Computed values

Compound  Space group  Case  Functional  Remark  ²⁹Si a_iso [MHz]  b(²⁹Si) (A∥ = a + 2b) [MHz]
3C-carborundum  F-43m  Co at the Si position, 3C polytype, charge -1, spin 2, about D2d symmetry, nucleus: Si with 4 C at 1.85 to 1.89 Å, 3.08 Å from the atom with the most spin, mean of 8 alike  r2SCAN on HSE06 geometries  the isotropic part lacks core polarization  -1.01  -0.42
Si (elemental silicon)  -  As on a lattice site adjacent to Se on a lattice site, charge 0, spin 1/2, about C3v symmetry, nucleus: Si with 4 Si at 2.35 to 2.36 Å, 3.86 Å from the atom with the most spin, mean of 3 alike  PBEsol on HSE06 geometries  probably depends on the cell's size; the isotropic part lacks core polarization  -12.8  -0.57
beta-trisilicon tetranitride  -  Pd at the Si position, charge 0, spin 1, about C1 symmetry, nucleus: Si with 4 N at 1.69 to 1.74 Å, 3.1 Å from the atom with the most spin  DD-PBE0 on HSE06 geometries  the ground state is unsure; the isotropic part lacks core polarization  -3.21  -0.79